PBEsol ΔSCF on r²SCAN+rVV10 geometries predicts that a Cl atom (in Cl2HOZr; bonded to Zr; one of 2 alike) of the adsorbed product of the step O-ZrCl3* + H2O → O-ZrCl2(OH)* + HCl (earlier: ZrCl4 binds at O-H and loses Cl as HCl) on α-cristobalite SiO2(101) with 4.9 single silanols per nm² (coverage 0.61 per nm²) (remark: not checked against measurements; the product may have lower forms) has a core-level Cl 2p3/2 binding-energy shift (relative to Cl bonded to Zr in gaseous ZrCl4) of -1.81 eV.